| Crystal | Symmetry | Case | Functional | Remark | Result | observed |
|---|---|---|---|---|---|---|
| Cd₄GeS₅ | #139 | - | DFT (PBEsol) | doubtful: differences from other cells or methods may come from unequal k-meshes, smearings or other settings; without LO-TO splitting | highest optical phonon frequency at Γ 252 cm-1 | - |
| Cs2SrCaI6 | Fm-3m | - | r2SCAN meta-GGA | - | enthalpy of formation -2.00 eV atom⁻¹ | - |
| GeS₂ | #122 | under an applied pressure of 4 GPa | r2SCAN meta-GGA | without LO-TO splitting | highest optical phonon frequency at Γ 418 cm-1 | - |
| KAlGeO4 | I-4 | - | HSE06 hybrid DFT | without LO-TO splitting | highest optical phonon frequency at Γ 951 cm-1 | - |
| Ca₃AlN₃ | #123 | uniaxial strain ε = +1% along [001] | DFT (PBEsol) | - | average volume per atom 15.9 Å³ per atom | - |
| WRu₄Al₃ | #47 | - | DFT (PBEsol) | - | wavenumber of the lowest-lying optical phonon at the Brillouin zone centre (negative if imaginary) 84.81 cm-1; λ 0.280; electron MFP at room temperature 9.542 nm | - |
| Li₄CaBi₂ | #166 | using the Li₄CaSb₂ cell parameters | HSE06 hybrid DFT | - | calculated direct band gap 1.736 eV | - |
| SnSi7 | P-4m2 | - | GFN1-xTB (tight binding) | doubtful: the gap is so narrow that the bands may be crossed or inverted | calculated direct band gap 0.420 eV | - |
| CsLiMgO₂ | #12 | - | GW (G0W0@PBEsol) | - | calculated band gap Eg 5.33 eV | - |
| TiPt₂S₂Se₄ | #156 | ε_biax = -0.5% in the (0001) plane | DFT-LDA | - | average volume per atom 19.1 Å³ per atom | - |
| CdBeSSe | P-4m2 | - | PET-MAD-S 1.6 (machine-learned potential) | - | wavenumber of the lowest-lying optical phonon at the Brillouin zone centre (negative if imaginary) 49.51 cm-1 | - |
| Ti₂SSeTe₂ | #160 | - | r2SCAN+rVV10 | - | electron effective mass 0.98 m0 | - |
| MgCuO₂ | #67 | uniaxial strain ε = +3% along [010] | SevenNet-0 (machine-learned potential) | without LO-TO splitting | highest optical phonon frequency at Γ 479 cm-1 | - |
| MnRh₂Ga | #225 | uniaxial strain ε = -0.75% along [001] | DFT (PBEsol) | - | magnetization M 1.02 μ_B/atom | - |
| NbVRuC | #164 | - | MACE-MPA-0 (machine-learned potential) | - | wavenumber of the lowest-lying optical phonon at the Brillouin zone centre (negative if imaginary) 48.73 cm-1 | - |
| RuNi₄ | #166 | - | HSE06 hybrid DFT | doubtful: the cell isn't fully relaxed | average volume per atom 12.0 Å³ per atom | - |
| As₂S₃ | #62 | - | r2SCAN+D3(BJ) | - | length of lattice vector a 11.19 Å; b-axis length 3.533 Å; c lattice constant 11.07 Å; density 3.733 g/cm^3; average nearest-neighbour interatomic distance 2.279 Å; mean bond length at the As site for 3-fold coordination 2.378 Å | As2S3 (monoclinic, P21/c): density = 3.43 g/cm³ |
| Ge₃Si₂ | #141 | - | r2SCAN meta-GGA | - | average volume per atom 21.6 Å³ per atom | - |
| patronite VS4 | C2/c | - | DSH | - | calculated band gap Eg 1.70 eV | band gap = 1.0 eV (approximate) |
| NbZrAg | #107 | - | optPBE-vdW | - | enthalpy of formation 0.06 eV atom⁻¹ | - |
| InAl2P2As | P3m1 | +4.5% biaxial strain in the (10-10) plane, other dimensions held | PET-MAD-S 1.6 (machine-learned potential) | - | energy relative to the unstrained structure 45.83 meV per atom; average in-plane normal stress (+ tensile, − compressive) 6.512 GPa | - |
| In₂Al₂PAs₃ | #115 | - | DFT (PBEsol) | - | average volume per atom 24.8 Å³ per atom | - |
| CaZr₂Co₂ | #139 | - | DFT (PBEsol) | without LO-TO splitting | highest optical phonon frequency at Γ 259 cm-1 | - |
| Sr3MgAg2 | P4/mmm | - | PET-MAD-S 1.6 (machine-learned potential) | - | C44 16.28 GPa; Poisson's ratio (Hill) 0.284; polycrystalline P-wave velocity 3.202 km s⁻¹; vt (polycrystal) 1.759 km s⁻¹; Debye temperature (elastic) 184.5 K | - |